{"formula": "reaction Si(OH)3(NHCH3) + H2O → CH3(NH2) + Si(OH)4 in aqueous solution", "case": "1 M undissociated species in pure water, implicit solvent only", "xc": "LC-ωPBE-D3(BJ)/SMD//B3LYP-D4", "remark": "checked against only a few measurements", "free energy of reaction ΔGr (T = 25 °C) [kJ/mol]": -47.6}
{"formula": "amorphous oxide with a metal composition of In:Ga:Zn = 1:3:2", "case": "Zn atom (neighbours O at 1.91, 1.95 and 2.10 Å; H at 1.61 Å; nearest metal Ga at 2.99 Å; 1.61 Å from the defect) at interstitial H (charge -1; as H on metal; nearest metals Zn at 1.6 Å, In at 2.1 Å, Ga at 2.4 Å, Ga at 3.1 Å and Ga at 3.2 Å)", "xc": "r2SCAN", "remark": "such values missed their lab check; a learned potential made the glass; usually not the lowest form at this charge; includes a lasting rearrangement of the glass", "QCC C_Q for Zn-67 [MHz]": -22.8, "quadrupolar asymmetry parameter ηQ": 0.65}
{"formula": "gaseous AlBr2", "case": "name: aluminium dibromide", "xc": "B2GP-PLYP-D3(BJ)//ωB97X-D3(BJ)", "AIE [eV]": 7.53}
{"formula": "amorphous Si3N4 with 4.3 NH2 and 4.3 NH per nm²", "case": "reaction Mo(CO)6 → MoC6O6(NH2)* (in which the surface's Si-N bond parts, with what it took from the surface in brackets) at a full inhibitor layer of acetic acid (bound by AcOH + NH2* → C2H3O2* + NH3; 4.3 per nm²), less one molecule per cell,, 1.16 nm² cell", "xc": "r²SCAN+rVV10", "remark": "not checked against measurements; its edge-sharing tetrahedra may be unusually reactive; one patch of a glass that a learned potential made; the slab has a lower form", "ΔE‡ relative to the separated reactants [eV]": 0.94, "reaction barrier from the adsorbed state [eV]": 1.57, "transition-state destabilization by the inhibitor (positive if raised), inhibited minus uninhibited surface at their respective best sites [eV]": -0.05, "ΔE_rxn (separated reactants → adsorbed products) [eV]": -0.73}
{"formula": "amorphous Ta2O5 with 4.7 OH per nm²", "case": "reaction HfCp2Cl2 → HfC10H10Cl* + Cl* (HfCp2Cl2 = dichlorobis(cyclopentadienyl)hafnium), 1.27 nm² cell", "xc": "r²SCAN+rVV10", "remark": "this method missed its lab check on barriers; one patch of a glass that a learned potential made; the slab has a lower form", "reaction barrier from the adsorbed state [eV]": 0.72, "ΔE‡ relative to the separated reactants [eV]": -0.75}
{"formula": "RuCl2(CO)3* dissociation to RuCl2(CO)2* + CO* on RuAl(100)-Al", "xc": "r²SCAN+rVV10//rev-vdW-DF2", "remark": "the same calculation in rev-vdW-DF2 missed its lab check; it probably has a faster way to split", "forward activation barrier from the adsorbed reactant [eV]": 0.67, "apparent activation energy relative to the gas-phase reactant [eV]": -3.91}
{"formula": "Si–O bond cleavage by aqueous NH2O⁻ in the low-k organosilicate cluster model Si(CH3)(OH)2-OSiH3", "case": "3 additional explicit water molecules, 1 M etchant, associative mechanism", "xc": "r²SCAN-D4/SMD//B3LYP-D4", "remark": "this method missed its lab check; the change with temperature is unreliable", "log10 of the pseudo-first-order Eyring rate constant per bond in s⁻¹ at 80 °C and 1 mol/L etchant": 3.7}
{"formula": "NiAl", "sg": "Pm-3m", "case": "Si migration by the vacancy mechanism, on Al's site, paired with a vacancy of Al", "xc": "r2SCAN", "Bader charge of Si in the lowest-energy configuration [e]": 0.24, "μ(Si) in the lowest-energy state [Bohr magnetons]": 0.0, "relaxation volume in the lowest-energy state [Å³]": -8.6, "d_min(Si-Ni) in the lowest-energy configuration [Å]": 2.36, "d_min(Si-Al) in the lowest-energy configuration [Å]": 2.89}
{"formula": "intermediate in the gas-phase ligand metathesis TiBr4 + BCl3 → TiBr3Cl + BBrCl2", "case": "spin singlet, original and newly formed bonds coexisting", "xc": "ωB97X-D3(BJ)", "r(B–Br) for the bond made in the reaction [Å]": 2.12, "B-Br MBO (bond formed on reaction)": 0.79}
{"formula": "p(2×1)-O/Mo(110) (0.5 ML, threefold hollow)", "case": "Ru atom (in O4Ru; bonded to 4 O, and to 2 Mo of the surface) of reacted RuO4 (split into O3Ru (on Mo) and O (on Mo)), adsorbate coverage of 0.89 per nm²", "xc": "RPBE ΔSCF on r²SCAN+rVV10 geometries", "remark": "its lab check passed, but had no case like this; its calibration, in a metal, may not carry over; other products may be lower; less sure for a transition metal in a compound", "binding energy of the Ru 3d5/2 photoemission line (zero at the Fermi level, calibrated using one measured line) [eV]": 280.85}
{"formula": "Ir(111) surface with a 1/4 ML (2×2) oxygen overlayer in fcc hollow sites", "case": "Si atom (bonded to O and 3 Ir of the surface) of reacted SiH3 (split into Si (on Ir and O), OH (with O from the slab, with no bond to the surface) and 2 × H (on Ir)), adsorbate coverage of 0.98 per nm²", "xc": "r²SCAN on r²SCAN+rVV10 geometries", "remark": "other products may be lower", "Bader atomic charge q(Si) in the electronic ground state [e]": 2.24, "Si Bader charge (core-hole state, incl. hole charge) [e]": 1.13, "adsorbate's uptake of Bader electrons in response to core ionisation (overstates the charge transfer)": 2.11}
{"formula": "reaction Rh(EtCp)(chd)* → Rh(EtCp)* + chd* on Rh(111)", "case": "chd: 1,3-cyclohexadiene", "xc": "optB88-vdW//rev-vdW-DF2", "remark": "this method puts whole depositions too far uphill", "surface reaction energy ΔE, each adsorbate in its own cell [eV]": -2.13}
{"formula": "reaction Ru(CH2CHCH2)2(cod)* + O* → Ru(CH2CHCH2)2* + cyclo[CH(O)CH2CH2CHCHCH2CH2CH]* on Ru(0001)", "case": "cod: 1,5-cyclooctadiene", "xc": "harmonic transition-state theory on r²SCAN+rVV10//rev-vdW-DF2", "remark": "the same calculation in rev-vdW-DF2 missed its lab check on barriers; only an estimate, as no saddle converged", "log10 of the forward rate constant in s⁻¹ at 200 °C, per site at unit coverages": -6.3, "log10 of the forward rate constant in s⁻¹ at 300 °C, per site at unit coverages": -2.5, "log10 of the forward rate constant in s⁻¹ at 400 °C, per site at unit coverages": 0.2, "log10 of the reverse rate constant in s⁻¹ at 300 °C, per site at unit coverages": -20.8}
{"formula": "amorphous In-Ga-Zn oxide (In:Ga:Zn = 3:1:1)", "case": "Ga atom (neighbours O at 1.85, 1.85 and 1.86 Å; H at 1.59 Å; nearest metal Ga at 3.22 Å; 1.59 Å from the defect) at an O vacancy holding one H (charge +1; as H on metal; the missing O was bonded to 2 In, 1 Ga and 1 Zn; nearest metals Ga at 1.9 Å, In at 2.4 Å, In at 2.5 Å, Zn at 2.6 Å and In at 3.4 Å)", "xc": "HSE06 on r²SCAN geometries", "remark": "such values missed their lab check; a learned potential made the glass", "NQCC C_Q for Ga-71 [MHz]": 11.1, "quadrupolar asymmetry parameter ηQ": 0.49}
{"formula": "platinum silicide", "sg": "Pnma, No. 62", "case": "suspended 0.62 nm diameter [001]-oriented nanowire, 12-atom Pt6Si6 repeat unit", "xc": "r2SCAN", "remark": "partly reconstructed from the ideal cut", "average change in bond distances from the unrelaxed bulk cut to the optimized geometry [%]": -0.8, "maximum internuclear distance across the wire [Å]": 5.6}
{"formula": "amorphous oxide with a metal composition of In:Ga:Zn = 4:2:3", "case": "In atom (neighbours O at 2.07, 2.09, 2.13, 2.20 and 2.29 Å; H at 2.38 Å; nearest metal In at 2.92 Å; 2.38 Å from the defect) at interstitial H (charge 0; as H on metal; nearest metals Zn at 1.7 Å, In at 2.4 Å, Zn at 3.0 Å, In at 3.2 Å and Zn at 3.2 Å)", "xc": "HSE06 on r²SCAN geometries", "remark": "a learned potential made the glass; the structure isn't a minimum in HSE06; this method's Ga and In couplings were 30 to 70% too small in two measured radicals; the isotropic part lacks core polarization; this form is never the stable one in HSE06", "¹¹⁵In isotropic hyperfine coupling constant [MHz]": -119, "principal ¹¹⁵In hyperfine coupling constant of least magnitude [MHz]": -103, "principal ¹¹⁵In hyperfine coupling constant of intermediate magnitude [MHz]": -126, "largest-magnitude principal value of the ¹¹⁵In hyperfine tensor [MHz]": -128}
{"formula": "polar orthorhombic Hf0.5Zr0.5O2 (space group 29) with a cation-site Ge fraction of 6.25%", "case": "epitaxially strained to the (001) plane of the polar phase at +2% biaxial strain, in its own lowest-energy orientation, single Hf15Zr15Ge2O64 SQS", "xc": "PBEsol", "remark": "not checked against measurements", "energy relative to the polar orthorhombic Pca2_1 film [meV per formula unit]": -11.7}
{"formula": "hydrolytic cleavage by liquid water of the Si–O bond in Si(NH2)2(OH)-OSiH3 (a molecular model of SiO_xN_y)", "case": "extra explicit H2O: 3, medium: pure water, mechanism: associative", "xc": "r²SCAN-D4/SMD//B3LYP-D4", "remark": "this method missed its lab check; probably overstates the barrier, as another protonated group would leave first", "Gibbs free energy barrier at 25 °C (largest rise from the reactants or any preceding minimum, including off-path minima) [kJ/mol]": 64.6, "log10(k_Eyring/s⁻¹) per bond at 25 °C in pure water": 1.5}
{"formula": "bare CoSi2(111) slab whose topmost trilayer is Si–Co–Si", "case": "C atom (bonded to 3 H and N; one of 6 alike) of intact adsorbed ZrCp(NMe2)3, adsorbate coverage of 0.91 per nm²", "xc": "r²SCAN ΔSCF on r²SCAN+rVV10 geometries", "remark": "not checked against measurements", "C 1s binding energy shift relative to C bonded to 3 H and N in gas-phase CpZr(NMe2)3, with the work function of the adsorbate-free surface added [eV]": -0.12, "initial-state part of the C 1s shift (relative to C bonded to 3 H and N in gaseous ZrCp(NMe2)3, after adding the adsorbate-free surface's work function) [eV]": 2.01, "final-state (screening) part of the C 1s shift (relative to C bonded to 3 H and N in gaseous ZrCp(NMe2)3, after adding the adsorbate-free surface's work function) [eV]": -2.13}
{"formula": "amorphous SiO2 with 4.1 OH per nm²", "case": "(benzene)(1,3-cyclohexadiene)ruthenium adsorbed, 1.45 nm² cell", "xc": "ωB97M-V//r²SCAN+rVV10", "remark": "not checked against measurements; one patch of a glass that a learned potential made; the slab has a lower form", "molecular adsorption energy (negative if bound) [eV]": -1.16}
{"formula": "the gas-phase dissociative ionization e⁻ + Ni(CO)3(N2) → Ni(CO)3⁺ + N2 + 2 e⁻", "xc": "B2GP-PLYP-D3(BJ)//ωB97X-D3(BJ)", "remark": "not checked against measurements; the double hybrid and the other functionals disagree", "thermochemical threshold Eth(0 K) [eV]": 10.27}
{"formula": "hydroxylated bixbyite In2O3(111), with 3.4 bridging OH per nm²", "case": "band of the bend of OH bonded to three In (the lower in wavenumber of 2 such; one mode per cell) at the reacting site before the step O-H* + MoO2Cl2 → O-MoO2Cl* + HCl, 1.8 nm² cell", "xc": "rev-vdW-DF2", "remark": "such values missed their lab check in r2SCAN+rVV10", "harmonic frequency ω [1/cm]": 573}
{"formula": "HfO2:Ca (Pca2₁, 3.12% cation-site substitution, 1.56% of O sites vacant for charge balance)", "case": "biaxially strained (0%) (001) film, one Hf31CaO63 special quasi-random supercell, monodomain state, direction 1 the long axis and direction 3 the polar axis, with P measured from fluorite", "xc": "r2SCAN", "remark": "not checked against measurements", "second-order elastic constant C44 [GPa]": 92, "second-order elastic constant C55 [GPa]": 85, "second-order elastic constant C66 [GPa]": 124}
{"formula": "SnH3⁻ + CF3 channel of dissociative attachment to SnH3(CF3) in the gas phase", "xc": "CCSD(T)//ωB97X-D3(BJ)", "remark": "not checked against measurements", "thermochemical threshold Eth(0 K) [eV]": 0.99}